compound	system	method	remark	result
O-covered Mo(110) (0.50 ML, threefold sites, 2×1)	surface Mo atom (bonded to O and 10 Mo, and to O of the adsorbate; 1.1 Å below the adsorbate-free surface's top heavy atom; one of 2 alike) beside intact adsorbed Si(OEt)4, adsorbed at an areal density of 0.89/nm²	RPBE ΔSCF on r2SCAN+rVV10 geometries	its lab check passed, but had no case like this; at best metastable, as a reacted form is lower	Mo 3d5/2 binding energy (referenced to the Fermi level, calibrated to one measured line) 228.06 eV; ΔE_B(Mo 3d5/2) relative to the substrate line 0.16 eV
amorphous SiO2 layer between (110)-oriented molybdenum electrodes with an additional 1.8 oxygen atoms per square nanometre	Mo atom (bonded to 1 O at 2.38 Å, 1 B at 2.44 Å and 9 Mo at 2.61 to 3.19 Å; bonded to the added B; in the electrode's outer plane) at interstitial B (1.7 Å into the amorphous SiO2 from the electrode's outer plane) in a stack	LAK ΔSCF on r2SCAN geometries	atoms' shifts narrowly missed their lab check; one small model of the interface; the stack has a lower, rebuilt form; includes a wider rearrangement of the stack	Mo 3d5/2 BE (vs. E_F, calibrated to one measured line) 228.02 eV; Mo 3d core-level shift relative to the mean binding energy inside the defect-free electrode -0.10 eV
bare (001) surface of monoclinic HfO2	Mo atom (bonded to 6 F, and to O of the surface) of intact adsorbed MoF6, adsorbed at an areal density of 0.95/nm²	HSE06 ΔSCF on r2SCAN+rVV10 geometries	its lab check passed, but had no case like this; the surface is metastable, as it has a lower form; partly dissociated, with a bond stretched by over 18%; its calibration, in a metal, may not carry over; at best metastable, as a reacted form is lower; a bond of the surface opens; less sure, as electrons probably drifted into a level that the hole pulls down; functionals disagree widely; less sure for a transition metal in a compound	Mo 3d5/2 core-level binding energy (CLBE, from the surface's pre-adsorption vacuum level, aligned to one measured peak) 241.36 eV